DFT results

| Formula | Case | Theory | Remark | Result |
|---|---|---|---|---|
| amorphous HfO2 with 6.7 OH per nm² | reaction MoOCl4 → MoOCl3* + Cl*, 1.19 nm² cell, gas at 10 Pa | transition-state theory on ωB97M-V//r2SCAN+rVV10 | r2SCAN+rVV10 missed its lab check on sticking probabilities; a lower path may exist; a proton moves first, over the path's highest saddle; one patch of a glass that a learned potential made; other bonds change too | log10 of the backward rate constant (s⁻¹) at 250 °C 5.0 |
| amorphous SiO2 with 4.1 OH·nm⁻² following the surface reaction O-H* + Ru(cymene)(chd) → O-Ru(cymene)(chd·H)* | reaction Ru(cymene)(chd·H)* + H2 → RuH(cymene)* + chd·H2, 1.45 nm² cell, gas at 10 Pa | transition-state theory on r2SCAN+rVV10 | not checked against measurements; a higher saddle may lie on the way; a lower path may exist; a structure isn't fully relaxed; one patch of a glass that a learned potential made; the precursor's own reaction is doubtful; the slab has a lower form; with estimated vibrations | log₁₀ of the net reaction rate per surface site (s⁻¹) at 150 °C, side reactions ignored -12.1; log₁₀ of the net reaction rate per surface site (s⁻¹) at 250 °C, side reactions ignored -9.2; log₁₀ of the net reaction rate per surface site (s⁻¹) at 350 °C, side reactions ignored -7.3; log₁₀ of the net reaction rate per surface site (s⁻¹) at 450 °C, side reactions ignored -5.9 |
| W(110), with half a layer of O in threefold hollows (2×1) | reaction [C6H5N]H* + Ru(EtCp)2 → [C6H5N]Ru(EtCp)* + EtCpH (Ru(EtCp)2 = bis(ethylcyclopentadienyl)ruthenium) at a full inhibitor layer of aniline (bound by aniline → C6H6N* + ½ H2; 3.5 per nm²), 1.70 nm² cell, gas at 10 Pa | transition-state theory on r2SCAN+rVV10 | not checked against measurements; from a constrained structure, not a true saddle; the final products' energy is unknown; with estimated vibrations | log₁₀ of the net reaction rate per surface site (s⁻¹) at 150 °C, side reactions ignored -61.5; log₁₀ of the net reaction rate per surface site (s⁻¹) at 250 °C, side reactions ignored -50.0; log₁₀ of the net reaction rate per surface site (s⁻¹) at 350 °C, side reactions ignored -42.1 |
| bare TiN(100) | MoCl5 adsorbed on a full inhibitor layer of 1,3-diisopropylimidazol-2-ylidene (bound by IiPr → C9H15N2* + ½ H2; 1.7 per nm²), 1.78 nm² cell, gas at 10 Pa | transition-state theory on optB88-vdW//r2SCAN+rVV10 | not checked against measurements; its electronic state is in doubt; with estimated vibrations | common logarithm of the fraction of sites occupied by the intact molecule at equilibrium at 400 °C, disregarding reactions 0.0 |